{"formula": "OH-terminated α-cristobalite SiO2(101), 4.9 single SiOH/nm²", "case": "reaction O-SiH(NMe2)2* + H2O → O-SiH(NMe2)(OH)* + HNMe2 (co-reactant's ligand exchange; following O-H* + SiH(NMe2)3 → O-SiH(NMe2)2* + HNMe2; the grafted Si is bonded to one O of the surface), 1.63 nm² surface cell", "xc": "r²SCAN+rVV10", "lower bound on the imaginary frequency of the transition state [cm-1]": 93}